C6H2Br2N2O (P212121), at 2 GPa by HSE06+D3 → longest center-to-vertex distance in the C coordination polyhedron 1.428 Å, volume strain εV -13.06 %
C4H6N2O4 (P-1, #2) by r²SCAN+D3(BJ) → longest center-to-vertex distance in the C coordination polyhedron 1.535 Å
Si2C3 (C2/m, #12), -1% uniaxial strain along [100] by r²SCAN → longest center-to-vertex distance in the C coordination polyhedron 1.919 Å, strain averaged over the two transverse directions 0.139 %
Sn4Ge10SiC (P1, #1), -2.25% biaxial strain in the (001) plane by r²SCAN → longest center-to-vertex distance in the C coordination polyhedron 2.254 Å, ε⊥ (normal to the (001) plane) 1.604 %
CO2 (Pnma), at 1 GPa by HSE06+D3 → longest center-to-vertex distance in the C coordination polyhedron 1.162 Å, volume strain εV -9.753 %
SrCF (C2/m, #12), -3% biaxial strain in the (001) plane by HSE06 → longest center-to-vertex distance in the C coordination polyhedron 1.246 Å, ε⊥ (normal to the (001) plane) 2.744 %
C14H18Br2At2N2 (P-1, #2), at 4.5 GPa by r²SCAN → longest center-to-vertex distance in the C coordination polyhedron 1.479 Å, volume strain εV -24.39 %
C23H11F5O2S2 (P-1), at 1.5 GPa by rVV10 → longest center-to-vertex distance in the C coordination polyhedron 1.525 Å, volume strain εV -7.380 %
C2Cl4N3P (Cmcm, #63), +0.75% biaxial strain in the (010) plane by HSE06+D3 → longest center-to-vertex distance in the C coordination polyhedron 1.332 Å, ε⊥ (normal to the (010) plane) -0.499 %
Ge10SiC (Cm, #8), at 4 GPa by r²SCAN → longest center-to-vertex distance in the C coordination polyhedron 2.178 Å, volume strain εV -4.400 %
Ge2Si11C (Imm2, #44), +0.8% biaxial strain in the (100) plane by r²SCAN → longest center-to-vertex distance in the C coordination polyhedron 2.133 Å, ε⊥ (normal to the (100) plane) -0.401 %
C3H5N3O8 (Cmc21), -0.5% biaxial strain in the (001) plane by r²SCAN+D3(BJ) → longest center-to-vertex distance in the C coordination polyhedron 1.087 Å, ε⊥ (normal to the (001) plane) 0.305 %